## β-ZrF4(100) with one added ZrF4 unit, added Zr atom (originally bonded to 6 F) carrying 2 NMe3, 1.54 nm² cell
r²SCAN+rVV10 results
Bader charge of the Zr atom: 2.77 e
combined Bader charge of the ligands: 0.33 e
outward shift of the Zr atom: 0.38 Å
minimum Zr-surface bond length: 2.15 Å
remaining surface coordination of the Zr atom, ligands excluded: 4